Calculated properties

ordered Cd0.5Zn0.5Se0.5Te0.5 (space group P3m1), -1.5% axial strain in the [1-100] direction / HSE06+D3(BJ) / calculated smallest direct gap: 1.506 eV
CdZnO2 (space group R3m) / HSE06 / calculated smallest direct gap: 1.234 eV
Al2BAs3 (space group P3m1) / PBE+SOC / calculated smallest direct gap: 0.244 eV
PbBi2Se4, 2D sheet, uniaxially strained in-plane by +2%, normal to a shortest lattice vector / r2SCAN / calculated smallest direct gap: 1.400 eV
As2Te3, sheet, +2.4% biaxial strain in its plane / PBE+D3(BJ) / calculated smallest direct gap: 0.554 eV
rock-salt zinc(II) oxide, under biaxial strain of -2% in the (111) plane / PBE / calculated smallest direct gap: 1.995 eV; vs lab value: unstrained ZnO (adamantine, P63mc): band gap = 3.3 eV (300 K)
NaN3 (space group C2/m), at 4.5 GPa / PBEsol+D3(BJ) / calculated smallest direct gap: 4.631 eV
zinc-blende silicon carbide, under biaxial strain of +0.5% in the (001) plane / GW (G0W0@PBE) / calculated smallest direct gap: 5.591 eV; vs lab value: unstrained SiC (cubic, F-43m): smallest direct gap = 6.0 eV (300 K)
Li2CdSiO4 (space group C2/m), under biaxial strain of -2.4% in the (001) plane / GLLB-SC / calculated smallest direct gap: 4.712 eV
AgHg2GaS4 (space group Pmn21) / SCAN / calculated smallest direct gap: 0.506 eV
CuAu-ordered Ga2PAs (space group P-4m2) / GW (G0W0@PBE) / calculated smallest direct gap: 2.036 eV; vs lab value: GaP0.5As0.5 (alloy, F-43m): smallest direct gap = 2.04 eV (polycrystal, 1e+17 carriers per cm³, 300 K, electroreflectance)
GeO2 (space group I41/amd), on the lattice of TiO2 / GW (G0W0@PBE) / calculated smallest direct gap: 3.708 eV; vs lab value: unstrained GeO2 (rutile, P42/mnm): band gap = 4.68 eV